- gas-phase reaction GeH4 + CH3CH2OH → GeH3OCH2CH3 + H2: ωB97M-V//ωB97X-D3(BJ) H(products) − H(reactants) at 298 K -12.6 kJ/mol, Gibbs free energy of the products relative to the reactants at 100 °C and 1 bar -4.3 kJ/mol, Gibbs free energy of the products relative to the reactants at 200 °C and 1 bar -2.1 kJ/mol, Gibbs free energy of the products relative to the reactants at 300 °C and 1 bar -0.2 kJ/mol, Gibbs free energy of the products relative to the reactants at 400 °C and 1 bar 1.6 kJ/mol
- gas-phase reaction CH3CH2N(CH3)CH3 → HN(CH3)2 + C2H4: r2SCAN-D4//PBE0-D3(BJ) (remark: not checked against measurements) 298 K enthalpy of reaction 92.9 kJ/mol
- exchange reaction ScHBr2(g) + BH3(g) → ScH2Br(g) + BH2Br(g): PW6B95-D3(BJ)//ωB97X-D3(BJ) (remark: not checked against measurements) H(products) − H(reactants) at 298 K 139.2 kJ/mol
- gas-phase ligand exchange Sc(Me-amd)3 + BH3 → ScH(Me-amd)2 + BH2N(C(CH3)(NCH3))(CH3), Me-amd: N,N'-dimethylacetamidinate: r2SCAN-D4//ωB97X-D3(BJ) (remark: not checked against measurements) H(products) − H(reactants) at 298 K 43.5 kJ/mol
- insertion YCl3(g) + SiCl2(g) → Y(SiCl3)Cl2(g): CCSD(T)//ωB97X-D3(BJ) (remark: the same calculation in ωB97M-V missed its lab check on transition metals' reaction enthalpies; a species has a lower isomer; the bond is only partly broken in the product) H(products) − H(reactants) at 298 K -83.0 kJ/mol
- gas-phase reaction SiH2ClN(CH3)2 + HCl → SiHCl2N(CH3)2 + H2: CCSD(T)//ωB97X-D3(BJ) H(products) − H(reactants) at 298 K -85.7 kJ/mol
- exchange reaction InF3(g) + Ga(CH3)3(g) → In(CH3)F2(g) + Ga(CH3)2F(g): PBE0-D3(BJ)//ωB97X-D3(BJ) (remark: not checked against measurements) H(products) − H(reactants) at 298 K -98.8 kJ/mol
- the gas-phase oxidative addition NbHCp2 + SiH2Cl2 → NbH2(SiHCl2)Cp2: r2SCAN-D4//ωB97X-D3(BJ) (remark: the same calculation in ωB97M-V missed its lab check on transition metals' reaction enthalpies) H(products) − H(reactants) at 298 K -162.4 kJ/mol
- gas-phase silylation reaction CrO2Cl2 + SiHCl3 → CrO2(SiCl3)Cl + HCl: r2SCAN-D4//ωB97X-D3(BJ) (remark: not checked against measurements; a species has a lower, rearranged form) H(products) − H(reactants) at 298 K 73.9 kJ/mol
- gas-phase protolysis Ir(acac)3 + HI → Ir(acac)2I + Hacac, Hacac: acetylacetone (enol), acac: acetylacetonate: ωB97M-V//ωB97X-D3(BJ) (remark: this method missed its lab check on transition metals' reaction enthalpies) H(products) − H(reactants) at 298 K 54.0 kJ/mol, Gibbs free energy of the products relative to the reactants at 100 °C and 1 bar 33.0 kJ/mol, Gibbs free energy of the products relative to the reactants at 200 °C and 1 bar 27.0 kJ/mol, Gibbs free energy of the products relative to the reactants at 300 °C and 1 bar 21.1 kJ/mol, Gibbs free energy of the products relative to the reactants at 400 °C and 1 bar 15.2 kJ/mol
- the gas-phase insertion SiCl(CH3)3 + SiHCl → CH3SiHClSiCl(CH3)CH3: ωB97M-V//ωB97X-D3(BJ) H(products) − H(reactants) at 298 K -173.8 kJ/mol, Gibbs free energy of the products relative to the reactants at 100 °C and 1 bar -115.9 kJ/mol, Gibbs free energy of the products relative to the reactants at 200 °C and 1 bar -99.5 kJ/mol, Gibbs free energy of the products relative to the reactants at 300 °C and 1 bar -83.1 kJ/mol, Gibbs free energy of the products relative to the reactants at 400 °C and 1 bar -66.7 kJ/mol
- the gas-phase protolysis Co(EtCp)2 + N2H4 → Co(NH2NH)(EtCp) + EtCpH, EtCpH: 1-ethylcyclopentadiene: r2SCAN-D4//ωB97X-D3(BJ) (remark: the same calculation in ωB97M-V missed its lab check on transition metals' reaction enthalpies) H(products) − H(reactants) at 298 K 101.3 kJ/mol
- gas-phase reaction Sc(MeCp)3 + NH3 → Sc(MeCp)2(NH2) + MeCpH: CCSD(T)//PBE0-D3(BJ) (remark: not checked against measurements) molar enthalpy of reaction, Δ_rH_m, at 298 K 11.0 kJ/mol
- the gas-phase ligand exchange Ti(CH3)Cl3 + AlCl3 → TiCl4 + Al(CH3)Cl2: CCSD(T)//ωB97X-D3(BJ) (remark: not checked against measurements) H(products) − H(reactants) at 298 K -15.6 kJ/mol
- the gas-phase abstraction Co(Me-amd)2 + H → Co(CH3NC(CH2)NCH3)(Me-amd) + H2, Me-amd: N,N'-dimethylacetamidinate: PW6B95-D3(BJ)//ωB97X-D3(BJ) (remark: the same calculation in ωB97M-V missed its lab check on transition metals' reaction enthalpies; a ground state's spin is unsure) H(products) − H(reactants) at 298 K -26.9 kJ/mol
- gas-phase reaction Al(NH2)Cl2 + NH3 → Al(NH2)2Cl + HCl: ωB97M-V//ωB97X-D3(BJ) H(products) − H(reactants) at 298 K 64.2 kJ/mol, Gibbs free energy of the products relative to the reactants at 100 °C and 1 bar 64.9 kJ/mol, Gibbs free energy of the products relative to the reactants at 200 °C and 1 bar 64.7 kJ/mol, Gibbs free energy of the products relative to the reactants at 300 °C and 1 bar 64.2 kJ/mol, Gibbs free energy of the products relative to the reactants at 400 °C and 1 bar 63.6 kJ/mol
- exchange reaction HfF4(g) + BCl3(g) → HfClF3(g) + BCl2F(g): CCSD(T)//ωB97X-D3(BJ) (remark: not checked against measurements) H(products) − H(reactants) at 298 K -38.7 kJ/mol
- the gas-phase silylation Zn(C2H5)2 + Si2Cl6 → Zn(SiCl3)(C2H5) + SiCl3CH2CH3: r2SCAN-D4//ωB97X-D3(BJ) (remark: not checked against measurements) H(products) − H(reactants) at 298 K -75.6 kJ/mol
- gas-phase reaction Ru(C2H5)Cp(CO)2 + Si(OH)3(Si(OH)3) → Ru(Si(OH)3)(C2H5)(CO)2 + Si(OH)3(cyclo[CHCHCHCHCH]), second reactant: a molecular model of an oxygen vacancy, which is an Si-Si bond; surface modeled: silica: PW6B95-D3(BJ)//ωB97X-D3(BJ) (ωB97X-V for some structures) (remark: not checked against measurements) H(products) − H(reactants) at 298 K 80.5 kJ/mol
- gas-phase ligand exchange Ir(acac)(cod) + AlI3 → Ir(cod)I + Al(acac)I2, acac: acetylacetonate, cod: 1,5-cyclooctadiene: PBE0-D3(BJ)//ωB97X-D3(BJ) (remark: not checked against measurements) H(products) − H(reactants) at 298 K -96.2 kJ/mol
- gas-phase silylation reaction WO2Cl2 + Si2Cl6 → WO2(SiCl3)Cl + SiCl4: r2SCAN-D4//ωB97X-D3(BJ) (remark: not checked against measurements) H(products) − H(reactants) at 298 K 40.9 kJ/mol
- gas-phase reaction W(CH3)5F + HF → W(CH3)4F2 + CH4: PW6B95-D3(BJ)//ωB97X-D3(BJ) (remark: the same calculation in ωB97M-V missed its lab check on transition metals' reaction enthalpies) H(products) − H(reactants) at 298 K -158.0 kJ/mol
- exchange reaction ReF6(g) + AlCl3(g) → ReClF5(g) + AlCl2F(g): PW6B95-D3(BJ)//ωB97X-D3(BJ) (remark: not checked against measurements; strong spin-orbit coupling is left out) H(products) − H(reactants) at 298 K -19.8 kJ/mol
- gas-phase oxidative addition IrCp + HI → IrHCpI: PBE0-D3(BJ)//ωB97X-D3(BJ) (remark: the same calculation in ωB97M-V missed its lab check on transition metals' reaction enthalpies; strong spin-orbit coupling is left out) H(products) − H(reactants) at 298 K -380.4 kJ/mol